- bare amorphous Al2O3, O atom (bonded to O and Al of the surface) of adsorbed atomic O, coverage 0.90 per nm²: r²SCAN ΔSCF on r²SCAN+rVV10 geometries (remark: one small patch, and a learned potential made the glass) O 1s initial-state shift vs. the substrate line 0.38 eV
- loss of one N atom from adsorbed CH3CN to the Al/Ni-terminated NiAl(110) surface, leaving CH3C* and N*: r²SCAN+rVV10//rev-vdW-DF2 (remark: not checked against measurements) surface reaction energy ΔE, each adsorbate in its own cell 0.23 eV
- hydroxylated monoclinic ZrO2(-111), with 4.5 bridging OH per nm², reaction C5H13O2Si* + H* → C3H8 + C2H6O2Si* at a full inhibitor layer of trimethoxy(propyl)silane (bound by Si(nPr)(OMe)3 + H* → SiC5H13O2* + CH4O; 2.3 per nm²), 1.33 nm² cell: ωB97M-V//r²SCAN+rVV10 (remark: r2SCAN+rVV10 missed its lab check on layers' densities and losses; other bonds change too) ΔE_rxn to the separated products 0.85 eV
- zinc blende Al0.83Sc0.17N with Y on 2.08% of the cation sites, stress-free, one quasi-random Al39Sc8YN48 cell: HSE06 on r²SCAN+rVV10 geometries (remark: not checked against measurements) valence band edge relative to the wurtzite VBM, with levels aligned at the anions 0.04 eV, CBM relative to wurtzite CBM (aligned at the anions) -0.95 eV
- Y–Ge co-doped polar o-phase ZrO2 (Pca2_1) with Y on 6.25% and Ge on 3.12% of cation sites, compensated by vacancies on 1.56% of O sites, stress-free, one quasi-random Zr29Y2GeO63 cell: LDA (remark: not checked against measurements) direction-averaged optical permittivity 5.37
- SiHMe3 adsorbed on bare Pt(111), coverage 0.94 per nm², intact: vdW-DF2 (remark: the same calculation in r2SCAN+rVV10 missed its lab check; at best metastable, as a reacted form is lower in r2SCAN+rVV10) adsorption energy, defined as E(adsorbate/surface) − E(surface) − E(free adsorbate) -0.44 eV
- isolated system of one neutral argon atom and one neutral tungsten atom, lowest electronic state found, relative to the separate atoms: scalar-relativistic MP2 (remark: not checked against measurements; lacks spin-orbit coupling, which matters here) interatomic potential at 2.8 Å 0.200 eV, interatomic potential at 3 Å 0.092 eV, interatomic potential at 3.25 Å 0.020 eV
- clean (0001) surface of ruthenium, reaction Ru(PhEt)(Et-chd) → Ru(PhEt)* + Et-chd* (Ru(PhEt)(Et-chd) = (1-ethyl-1,4-cyclohexadiene)(ethylbenzene)ruthenium) at a full inhibitor layer of pyridine (bound by pyridine → pyridine*; 2.5 per nm²), less one molecule per cell,, 1.57 nm² cell, gas at 10 Pa: transition-state theory on optB88-vdW//r²SCAN+rVV10 (remark: not checked against measurements; a by-product's leaving isn't counted; from a constrained structure, not a true saddle; the top may be a constrained point on the way into the layer; with estimated vibrations) log10 of the site-normalised net rate (s⁻¹) at 150 °C, parallel reactions not considered 4.2, log10 of the site-normalised net rate (s⁻¹) at 250 °C, parallel reactions not considered 4.1, log10 of the site-normalised net rate (s⁻¹) at 350 °C, parallel reactions not considered 4.1